[r2SCAN] InZnAg (space group P3m1, trigonal): plasma frequency = 9.04 eV, Fermi-surface rms average of vF = 13.5 ×10⁵ m/s, product of resistivity and mean free path = 8.39 ×10⁻¹⁶ Ω m², smallest intraband plasma frequency = 7.95 eV, maximum plasma frequency = 9.54 eV, resistivity scaling figure of merit ρλ for the best axis = 7.59 ×10⁻¹⁶ Ω m²
[r2SCAN] GaPt3Sr4 (space group Pmm2, orthorhombic): mean atoms-in-molecules (AIM) charge on Sr = 1.34 e, mean atoms-in-molecules (AIM) charge on Pt = -1.57 e, mean atoms-in-molecules (AIM) charge on Ga = -0.63 e